Calculated properties

Compound & Case & Functional & Remark & Base-10 logarithm of the per-site net rate in s⁻¹ at 150 °C, assuming no competing reactions & Base-10 logarithm of the per-site net rate in s⁻¹ at 250 °C, assuming no competing reactions & Base-10 logarithm of the per-site net rate in s⁻¹ at 350 °C, assuming no competing reactions & Base-10 logarithm of the per-site net rate in s⁻¹ at 450 °C, assuming no competing reactions \\
\hline
HfO2 (amorphous, bare surface) & reaction Ru(dmbd)(CO)3 → Ru(dmbd)(CO)2* + CO (Ru(dmbd)(CO)3 = tricarbonyl(2,3-dimethylbutadiene)ruthenium), 1.19 nm² supercell, gas pressure 10 Pa & transition-state theory on r2SCAN+rVV10 & this method missed its lab check on sticking probabilities; a lower path may exist; one patch of a glass that a learned potential made & -3.6 & -3.0 & -2.9 & -2.9 \\